Computed values

CoSiTi (#129), neutral missing Ti atom (v_{Ti}), supercell size: 24 atoms / DFT (PBEsol) (remark: doubtful: the average over energy may be far from the value at the Fermi level itself, and can even change the other way) / electronic DOS in a window of about ±0.4 eV centered on the Fermi energy 0.789 states/eV per atom
AsSi2Zr5 (#69) / HISS / electronic DOS in a window of about ±0.4 eV centered on the Fermi energy 0.634 states/eV per atom